DFT results

Calculations on a two-dimensional crystal of ordered In₀.₇₅Ga₀.₂₅Se₀.₇₅S₀.₂₅ (space group Pm, No. 6) (2L) with r2SCAN+D3(BJ) (remark: doubtful) yield an electron affinity of 4.44 eV.
With LDA, we obtain for a (001)-oriented surface of BaAg₂TiSe₄ (space group I222, No. 23) (slab thickness = 12.6 Å) an electron affinity of 4.51 eV.
With RPBE, we obtain for a (101̄0)-oriented surface of h-BN-type magnesium oxide (slab thickness = 12.1 Å) an electron affinity of 1.93 eV. Experimentally, MgO (Fm-3m) has an electron affinity of 1 eV.
With GGA-PBEsol, we obtain for a (010)-oriented surface of ordered NaAuTe₀.₅Se₀.₅ (space group Amm2, No. 38) (slab thickness = 9.3 Å) an electron affinity of 3.24 eV.